1. bare, unpassivated (110) GaAs, surface As atom (bonded to H and 3 Ga; 0.6 Å below the adsorbate-free surface's top heavy atom) beside the adsorbed product of the step N2H4 → NHNH2* + H* (N2H4 dissociates at a bond to H), adsorbate coverage of 0.74 per nm²: PBEsol ΔSCF on r2SCAN+rVV10 geometries (remark: its lab check passed, but had no case like this; its calibration, in a metal, may not carry over; the product may have lower forms) core-level As 3d5/2 binding energy (from the vacuum level of the adsorbate-free surface, calibrated to one measured line) 46.20 eV